Calculated properties

With PBE, we obtain for CaNi8Si3 in C2/c a largest spin moment on one atom of 0.000 μB.
With LDA, we obtain for alpha-Al3Y (under biaxial strain of -1.2% in the (0001) plane) (remark: doubtful) an energy relative to the unstrained cell of 3.106 meV/atom.
With r²SCAN, we obtain for HfWB in P3m1 (on the lattice of HfWC) an elastic Debye temperature of 290.9 K.
Calculations on ordered GaTe0.5Se0.25S0.25 in P3m1, trigonal with PBEsol+D3 (remark: doubtful: it includes the strain energy of another functional's geometry) yield an energy of formation of -0.4 eV/atom.
With PBE+D3(BJ), we obtain for Ti2VSnSe8 in P-3m1 (-3.6% biaxial strain in the (0001) plane) a strain normal to the (0001) plane of 3.078 %.
With LDA, we obtain for Al6PAs2Sb3 in P3m1, trigonal ((0001) in-plane biaxial strain of +2.25%, no out-of-plane cell relaxation) a hole mass (harmonic mean over directions) of 0.240 m_e, an energy relative to the unstrained cell of 12.05 meV/atom and a mean in-plane stress, positive in tension of 3.244 GPa.
Calculations on Na4AsBr in I4/mmm, tetragonal (under biaxial strain of -1% in the (001) plane) with vdW-DF-C09 yield a volume of 28 Å³/atom.
With r²SCAN, we obtain for ordered In0.5Al0.5P0.5Sb0.5 in Pmm2, orthorhombic (under biaxial strain of -0.75% in the (010) plane) a longest distance from In to its first shell of neighbours of 2.759 Å and a strain normal to the (010) plane of 0.497 %.
Calculations on ZnNi2PdSb4 in P2/m, monoclinic (under biaxial strain of +3% in the (100) plane) with PBE yield a volume of 21 Å³/atom.
With PBEsol+U, we obtain for AuLiF2 in P4/mmm, tetragonal (remark: doubtful) a density of states within about 0.2 eV of the Fermi level of 0.084 states/eV per atom.
Calculations on ordered In0.4Ga0.4Al0.2As in R3m, rhombohedral (uniaxial strain ε = -0.5% along [11-20]) with PBEsol yield a volume of 25 Å³/atom.
Calculations on a 2D form of HfTe2I2 with r²SCAN yield an energy of formation of -0.9 eV/atom.
Calculations on PdCa4O6 in R-3c, rhombohedral (under biaxial strain of -2.4% in the (0001) plane) with LAK yield a volume of 13 Å³/atom.
Calculations on HfGeW2O10 in Pmm2, orthorhombic (under biaxial strain of -2% in the (001) plane) with PBEsol yield a mean in-plane stress, positive in tension of -9.380 GPa.
Calculations on CoCu in P-6m2 (-1.6% biaxial strain in the (11-20) plane) with r²SCAN yield a density of states within about 0.2 eV of the Fermi level of 0.597 states/eV per atom, a mean Fermi velocity of 4.838 10⁵ m/s, a spin polarisation near the Fermi level of -54.21 % and a largest spin moment on one atom of 1.924 μB.
Calculations on Ti2ThO6 in C2/c, monoclinic (uniaxial strain ε = +0.5% along [010]) with r²SCAN yield a mean electron mass of 3.09 m_e.